## GdSiTe₃ (R-3)
r2SCAN+rVV10 results
electron mass (in the ab plane): 0.47 m_e
electron mass (along c): 36 m_e

## Ba₆RhIn₂ (P2₁/c)
r²SCAN results
net moment: 0.33 μB per atom

## Mg₂ZnIn₈ (P4/mmm)
r²SCAN results
mean Bader basin volume (Mg): 8.5 Å³
mean Bader basin volume (Zn): 18.6 Å³
mean Bader basin volume (In): 28.8 Å³

## BaCuMgSe₃ (Cmcm)
r²SCAN results
reflectance (450 nm): 17 %
reflectance (550 nm): 13 %
reflectance (633 nm): 8 %
reflectance (650 nm): 8 %

## Co₂Rh₄Ir₃ (C2/m)
r²SCAN results
largest spin moment within a sphere: 2.10 μB

## RbNa₂Bi (Pmmn)
r2SCAN+rVV10 results
hole mass (along a): 0.29 m_e
hole mass (along b): 2.1 m_e
hole mass (along c): 8.2 m_e

## EuRhTeO₆ (P-31c)
r²SCAN results
states at Fermi level with spin-orbit coupling: 0.37 per eV per atom

## hcp Pd (P6₃/mmc)
r²SCAN results
absorption of a small sphere in water (400 to 700 nm): 15 μm²/μm³
absorption of a small sphere in water (700 to 1350 nm): 3.6 μm²/μm³

## K₅AtCl₄ (R-3m)
r2SCAN+SOC results
valence spin splitting: 0.00 meV
valence spin splitting coefficient α: 0.00 eV Å
conduction spin splitting: 0.00 meV
conduction spin splitting coefficient α: 0.00 eV Å

## C₁₉H₁₆ClNO₂ (P-1)
r2SCAN+rVV10 results
electrons per atom (filled shells, N 2p): 3.6
band centre from the valence band top (filled shells, N 2p): -3.06 eV
electrons per atom (filled shells, Cl 3p): 5.1
band centre from the valence band top (filled shells, Cl 3p): -3.10 eV

## Sc₈GeTe₄Se₃ (R-3m)
r²SCAN results
energy of formation: -1.49 eV per atom

## Cu₂CdO₄ (I4₁/amd)
r2SCAN shifted to the HSE06 gap results
theoretical onset above band gap: 0.35 eV
onset of direct absorption at 10 per μm: 2.89 eV
direct absorption at 589 nm: 0.00 per μm
efficiency of an ideal solar cell 0.5 μm thick by direct absorption: 6.8 %